Calculated properties

We ran SevenNet-l3i5 (machine-learned potential) on PbFe2SnO6 [No. 31] (remark: not the ground state) and found that its wavenumber of the lowest-lying optical phonon at the Brillouin zone centre (negative if imaginary) is 62.85 1/cm.

When the (101) surface of tetragonal scheelite BiVO4 [I41/a] (4.7 Å film) is calculated with HISS (remark: doubtful: it includes the strain energy of another functional's geometry), the surface energy σ is 0.14 J/m².

When the (100) surface of LaAu2In2 [I4/mmm] (8.7 Å film) is calculated with SOGGA (remark: doubtful: it includes the strain energy of another functional's geometry), the surface energy σ is 1.04 J/m².

We ran r2SCAN meta-GGA on Sb_As in BaTaRuAs2 [No. 119] (1 in 10) and found that its substitution energy E_sub is 1.00 eV.

When La2Mo2C3 [No. 12] is calculated with DFT (PBEsol), the wavenumber of the lowest-lying optical phonon at the Brillouin zone centre (negative if imaginary) is 106.7 1/cm.

When a 2D slab of GaVCGe is calculated with DFT-LDA (remark: doubtful), the vacuum work function is 4.38 eV.

We ran optB88-vdW on As substituting for N in SrNbNO2 [Ima2] (1 in 6) and found that its theoretical largest energy gap near the Fermi level is 0.626 eV and its theoretical highest occupied to lowest unoccupied eigenvalue gap is 0.626 eV. As measured, undoped SrNbNO2 (phase not stated) has a band gap of 1.8 eV.

We ran DFT (PBEsol) on the (10-10) surface of BaV2CoO8 [No. 147] (8.9 Å film) and found that its net magnetic moment μ is 0.08 μB/atom.